## rhombohedral K$_3$(B$_{12}$H$_{12}$)Cl (R$\bar{3}$m, #166)
DFT-HSE06 results
calculated direct gap E$_g$^dir: 6.54 eV
calculated energy gap including spin-orbit interaction: 6.46 eV

## MgFeO3 (R-3)
DFT-HSE06 results
calculated direct gap E$_g$^dir: 1.77 eV

## Cs2Sb3O(PO4)3 (P-1)
DFT-HSE06 results
calculated direct gap E$_g$^dir: 5.19 eV
calculated energy gap including spin-orbit interaction: 5.10 eV
calculated smallest same-k valence-to-conduction gap with SOC: 5.16 eV

## triclinic Sr$_3$LaMn$_2$W$_2$O$_{12}$ (P1, #1)
DFT-HSE06 results
calculated direct gap E$_g$^dir: 1.34 eV

## Na2NpO2Cl4 (C2/m)
DFT-HSE06 results
calculated direct gap E$_g$^dir: 3.42 eV

## monoclinic Fr$_2$GeS$_3$ (C2/m, #12)
r²SCAN+rVV10 results
calculated direct gap E$_g$^dir: 2.85 eV
calculated energy gap including spin-orbit interaction: 2.76 eV
calculated smallest same-k valence-to-conduction gap with SOC: 2.83 eV

## monoclinic Cs$_2$PuI$_4$Br$_2$ (C2/m, #12)
DFT-HSE06 results
calculated direct gap E$_g$^dir: 1.54 eV

## trigonal GaAmTeO$_6$ (P$\bar{3}$1c, #163)
DFT-r2SCAN results
calculated direct gap E$_g$^dir: 0.66 eV
calculated energy gap including spin-orbit interaction: 0.42 eV

## Mg6Ge2Si (Immm)
GW (G0W0@r²SCAN) results
calculated direct gap E$_g$^dir: 1.03 eV
quasiparticle residue at the top of the valence band: 0.76
Z factor at the conduction band edge: 0.78
calculated energy gap including spin-orbit interaction: 0.72 eV
calculated smallest same-k valence-to-conduction gap with SOC: 1.03 eV

## monoclinic Ag$_3$P$_{11}$ (Cm, #8)
DFT-HSE06 results
calculated direct gap E$_g$^dir: 1.86 eV
calculated energy gap including spin-orbit interaction: 1.44 eV

## BiCu2AlSe4 (I-42m)
DFT-HSE06 results
calculated direct gap E$_g$^dir: 1.46 eV
calculated energy gap including spin-orbit interaction: 0.40 eV
calculated smallest same-k valence-to-conduction gap with SOC: 1.07 eV

## rhombohedral Zn$_2$In$_2$S$_5$ (R3m, #160)
GW (G0W0@r²SCAN) results
calculated direct gap E$_g$^dir: 1.10 eV
quasiparticle residue at the top of the valence band: 0.74
Z factor at the conduction band edge: 0.78
calculated energy gap including spin-orbit interaction: 1.09 eV
calculated smallest same-k valence-to-conduction gap with SOC: 1.09 eV
observed: band gap 2.5 eV (IIIa, 300 K, direct, E perpendicular to c, reflection), band gap 2.65 eV (IIIa, 77 K, direct, E perpendicular to c, reflection)

## (H3O)2UF6 (C2/m)
DFT-HSE06 results
calculated direct gap E$_g$^dir: 3.70 eV

## NaTlCeS3 (P21/m)
DFT-HSE06 results
calculated direct gap E$_g$^dir: 1.49 eV
calculated energy gap including spin-orbit interaction: 1.32 eV
calculated smallest same-k valence-to-conduction gap with SOC: 1.38 eV

## Ba7Bi(BO3)6 (R-3)
DFT-HSE06 results
calculated direct gap E$_g$^dir: 1.75 eV
calculated energy gap including spin-orbit interaction: 1.00 eV

## orthorhombic Ba$_2$MnHfSe$_5$ (Cmc2$_1$, #36)
DFT-HSE06 results
calculated direct gap E$_g$^dir: 1.56 eV
calculated energy gap including spin-orbit interaction: 1.40 eV

## tetragonal Cs$_3$Ca$_2$At$_2$Cl$_5$ (I4/mmm, #139)
DFT-HSE06 results
calculated direct gap E$_g$^dir: 4.80 eV
calculated energy gap including spin-orbit interaction: 3.93 eV
calculated smallest same-k valence-to-conduction gap with SOC: 3.93 eV

## monoclinic SrB$_2$Cl$_8$ (C2/c, #15)
DFT-HSE06 results
calculated direct gap E$_g$^dir: 7.06 eV
calculated energy gap including spin-orbit interaction: 7.00 eV

## trigonal Ca$_3$Mg$_2$Cu$_2$Sb$_4$ (P$\bar{3}$m1, #164)
DFT-HSE06 results
calculated direct gap E$_g$^dir: 1.62 eV
calculated energy gap including spin-orbit interaction: 0.44 eV
calculated smallest same-k valence-to-conduction gap with SOC: 1.45 eV

## tetragonal La$_3$LuCu$_2$O$_8$ (P4mm, #99)
DFT-HSE06 results
calculated direct gap E$_g$^dir: 2.53 eV

## orthorhombic K$_2$BrClF$_8$ (Immm, #71)
DFT-HSE06 results
calculated direct gap E$_g$^dir: 4.98 eV
calculated energy gap including spin-orbit interaction: 4.94 eV

## K2Pd3S4 (Fddd)
DFT-HSE06 results
calculated direct gap E$_g$^dir: 2.30 eV
calculated energy gap including spin-orbit interaction: 2.19 eV

## monoclinic C$_{15}$H$_{14}$N$_2$O$_3$ (C2/c, #15)
r²SCAN+rVV10 results
calculated direct gap E$_g$^dir: 2.91 eV

## monoclinic CsMgMnBr$_5$ (C2/c, #15)
r²SCAN+U+rVV10 results
calculated direct gap E$_g$^dir: 4.22 eV

## monoclinic LaY$_3$Te$_6$ (P2$_1$/m, #11)
DFT-HSE06 results
calculated direct gap E$_g$^dir: 0.82 eV
calculated energy gap including spin-orbit interaction: 0.63 eV
calculated smallest same-k valence-to-conduction gap with SOC: 0.63 eV

## tetragonal AgCdFeF$_6$ (P4$_2$nm, #102)
DFT-HSE06 results
calculated direct gap E$_g$^dir: 3.30 eV

## monoclinic Y(CN$_2$)F (P2$_1$/m, #11)
DFT-HSE06 results
calculated direct gap E$_g$^dir: 4.56 eV
calculated energy gap including spin-orbit interaction: 4.56 eV

## tetragonal Li$_2$CaTiO$_4$ (I$\bar{4}$2m, #121)
DFT-r2SCAN results
calculated direct gap E$_g$^dir: 4.98 eV

## orthorhombic AgTe$_2$F$_{11}$ (Ima2, #46)
DFT-r2SCAN results
calculated direct gap E$_g$^dir: 1.58 eV
calculated energy gap including spin-orbit interaction: 1.53 eV

## cubic Cs$_2$HgMnCl$_6$ (Fm$\bar{3}$m, #225)
DFT-HSE06 results
calculated direct gap E$_g$^dir: 1.70 eV
calculated energy gap including spin-orbit interaction: 1.69 eV

## trigonal PbB$_2$O$_3$F$_2$ (P31m, #157)
DFT-HSE06 results
calculated direct gap E$_g$^dir: 6.95 eV
calculated energy gap including spin-orbit interaction: 6.11 eV
calculated smallest same-k valence-to-conduction gap with SOC: 6.29 eV

## SrCaO2 (R-3m)
DFT-HSE06 results
calculated direct gap E$_g$^dir: 5.19 eV
calculated energy gap including spin-orbit interaction: 4.93 eV